{"formula": "baddeleyite-type HfO2", "case": "Zr–Ca complex (Zr(Hf)–Ca(Hf)), charge -1, spin 1/2, about C1 symmetry, nucleus: O with 2 Hf at 2.04 to 2.12 Å, 1 O at 2.13 Å and 1 Ca at 2.36 Å, with the most spin", "xc": "HSE06", "remark": "this charge is never the stable one", "¹⁷O hyperfine coupling (Axx + Ayy + Azz)/3 [MHz]": -45.3, "¹⁷O dipolar hyperfine coupling T (A∥ = a_iso + 2T) [MHz]": -98.3, "¹⁷O quadrupole coupling constant [MHz]": -10.8, "η": 0.27, "Voronoi atomic spin population ρ [electrons]": 0.619, "site-projected net spin of s character (PAW sphere) [electrons]": 0.010}